Computed values

- the reaction Ru(acac)2(CO)2* → Ru(acac)(CO)2* + acac* on Ru(0001) precovered with 3.8 NH per nm², 1.59 nm² cell, acac: acetylacetonate: rev-vdW-DF2 (remark: DFT didn't follow the whole path) breaking Ru-O bond distance at the TS 2.22 angstrom, imaginary frequency of the transition state (magnitude, rigid slab) 38 cm-1, transition-state net Bader charge of the adsorbate -1.55 e, ΔE_ZPE‡ for the forward reaction -0.06 eV